Calculated properties

With r²SCAN+rVV10, we obtain for SiH4 adsorbed on Si(110), with one H on each top Si atom (1.25 nm² cell) a shortest distance from the molecule's Si to the surface's H of 2.99 Å.